DFT results

Calculations on monoclinic HfNbSi2C4 (Pm) (1 + 1 superlattice) with WC (remark: doubtful: it includes the strain energy of another functional's geometry) yield an E_form of -0.05 eV atom⁻¹.

With GGA-PBEsol, we obtain for trigonal ScInAl2Sb4 (P3m1) (2 + 2 superlattice) an E_form of -0.11 eV atom⁻¹.

Calculations on MnCu4ZnAl2 (P4/mmm) with GGA-PBEsol yield an E_form of -0.13 eV atom⁻¹.

With r²SCAN, we obtain for orthorhombic MnCo3Ga2 (Cmmm) (remark: doubtful: it includes the strain energy of another functional's geometry) an E_form of -0.22 eV atom⁻¹.

Calculations on cubic Cu3FeSe4 (P-43m) with HSE yield an E_form of -0.28 eV atom⁻¹.

With r²SCAN, we obtain for trigonal Ce2AgAuGe2 (P3m1) (1 + 1 superlattice) (remark: doubtful: it includes the strain energy of another functional's geometry) an E_form of -0.67 eV atom⁻¹.

With MS-PBEl, we obtain for cubic dititanium carbide (remark: doubtful: it includes the strain energy of another functional's geometry) an E_form of -0.69 eV atom⁻¹.

With PET-OMAD-S (machine-learned potential), we obtain for tetragonal Mg2RuAg (P4/mmm) an E_form of -0.03 eV atom⁻¹.